DFT results

a substrate-free HfO$_{2}$ film 6 cation layers thick, cut parallel to the (101) plane of the tetragonal P42/nmc crystal (indexed on a 3.6 × 3.6 × 5.2 Å cell, bare, doped with 1 Al for Hf and 1 F for O per 45 Å² cell, dopants in the second cation layer) was studied in r²SCAN+rVV10 (remark: not checked against measurements; the doped film is only metastable), where its shortest d(Al–F) equals 1.88 Å and its average change in host bond vectors far from the dopant sites equals 0.08 Å.